| crystal | system | functional | remark | energy change on adsorption of the intact molecule (negative if bound) [eV] |
|---|---|---|---|---|
| 4H-SiC(0001) surface with one OH group bonded to each topmost Si | MoO2Cl2 adsorbed, 0.98 nm² cell | HSE06-D3(BJ)//r2SCAN+rVV10 | not checked against measurements; on the hexagonally stacked one of this polytype's two terraces | -0.51 |
| Cu(111) (clean surface) | tetrakis(tert-butoxo)hafnium adsorbed on a full inhibitor layer of butanethiol (bound by BuSH → C4H9S* + ½ H2; 6.1 per nm²), 1.48 nm² cell | rev-vdW-DF2//r2SCAN+rVV10 | not checked against measurements | -0.51 |
| amorphous Si₃N₄ film surface with NH₂ and NH site densities of 4.3 and 4.3 nm⁻², respectively | tricarbonyl(trimethylenemethane)ruthenium adsorbed on a full inhibitor layer of trichloro(propyl)silane (bound by Si(nPr)Cl3 + H* → SiC3H7Cl2* + HCl; 2.6 per nm²), 1.16 nm² cell | ωB97M-V//r2SCAN+rVV10 | not checked against measurements; one patch of a glass that a learned potential made; the slab has a lower form | -0.69 |
| bare TiN(100) | Mo(C6H6)2 adsorbed on a full inhibitor layer of aniline (bound by aniline → C6H6N* + ½ H2; 4.5 per nm²), 1.78 nm² cell | rev-vdW-DF2//r2SCAN+rVV10 | not checked against measurements; a structure isn't fully relaxed | -0.54 |
| bare Mo(110) | Mo(CO)6 adsorbed on a full inhibitor layer of butylphosphonic acid (bound by BuPO3H2 → PC4H10O3* + ½ H2; 5.9 per nm²), less one molecule per cell,, 1.54 nm² cell | r2SCAN+rVV10 | not checked against measurements; the reference layer relaxed to a lower form | -0.44 |
| amorphous Al2O3 with 7.2 OH per nm² | WCl5 adsorbed on a full inhibitor layer of acetylacetone (enol) (bound by Hacac + OH* → C5H7O2* + H2O; 3.6 per nm²), 1.11 nm² cell | r2SCAN+rVV10 | not checked against measurements; one patch of a glass that a learned potential made; the slab has a lower form | -0.67 |
| bare W(110) | MoOF4 adsorbed on a full inhibitor layer of bis(dimethylamino)dimethylsilane (bound by SiMe2(NMe2)2 → SiC4H12N* + C2H6N*; 1.3 per nm²), less one molecule per cell,, 1.48 nm² cell | r2SCAN+rVV10 | not checked against measurements | -4.59 |
| amorphous SiO₂ film surface with an areal OH density of 4.1/nm² | bis(cyclopentadienyl)dimethylhafnium adsorbed, 1.45 nm² cell | optB88-vdW//r2SCAN+rVV10 | not checked against measurements; one patch of a glass that a learned potential made; the slab has a lower form | -1.44 |
| NiAl (110), bare | MoCl5 adsorbed on a full inhibitor layer of aniline (bound by aniline → C6H6N* + ½ H2; 4.3 per nm²), less one molecule per cell,, 0.92 nm² cell | rev-vdW-DF2//r2SCAN+rVV10 | not checked against measurements; the inhibitors move aside, over an unknown barrier | -2.07 |
| Ru(0001) (clean surface) | HfCl4 adsorbed on a full inhibitor layer of 1,3-dimethylimidazol-2-ylidene (bound by IMe → C5H7N2* + ½ H2; 3.8 per nm²), less one molecule per cell,, 1.57 nm² cell | rev-vdW-DF2//r2SCAN+rVV10 | not checked against measurements | -1.00 |
| hydroxylated monoclinic ZrO2(-111), with 4.5 bridging OH per nm² | MoOF4 adsorbed, 1.33 nm² cell | rev-vdW-DF2//r2SCAN+rVV10 | not checked against measurements; includes a rearrangement of the surface | -2.55 |
| Cu2O(100) with 5.6 bridging OH per nm² (a model of copper's native oxide), carrying the product of Ru(EtCp)2 → C14H17Ru* + H* (by C-H scission, and then H2O leaves to the gas, taking the surface's OH with it) | H2 adsorbed, 1.43 nm² cell | rev-vdW-DF2//r2SCAN+rVV10 | not checked against measurements; the precursor's own reaction is doubtful; the reference surface relaxed to a lower form | -0.10 |